crystal, symmetry, system, method, remark, result
LiCaAs (lithium calcium arsenide), "Pnma, orthorhombic", -, DFT-HSE06, -, theoretical band gap 1.8 eV
MgTi4N5, Immm, "(001) surface, 22.4 Å film", DFT-r2SCAN, -, density of states within about 0.2 eV of the Fermi energy 0.370 states/eV per atom
Mg-Sc-Co compound Mg3Sc2Co2, "P2/m, monoclinic", -, optB88-vdW, -, density of states within about 0.4 eV of the Fermi energy 0.780 states/eV per atom
MnFe3Ni, I4mm, -, WC, -, total magnetic moment per atom 1.7 μ_B/atom
CHfNZr, "P3m1, trigonal", "point defect Ta_Hf (next to 6 C), substitution level 1/8", HISS, -, density of states within about 0.4 eV of the Fermi energy 0.216 states/eV per atom
BiLaO9Sc3Y, "Cm, monoclinic", -, WC, -, theoretical band gap 3.2 eV
VMn3Te8 (vanadium manganese telluride), -, "point defect Ga_Mn in a sheet, substitution level 1/9", r²SCAN+rVV10, doubtful, total magnetization of the cell 27.88 μ_B
CsK2Pt2RbTe4, "C2, monoclinic", -, DFT-r2SCAN, doubtful, harmonic mean of the directional hole effective masses 0.933 m₀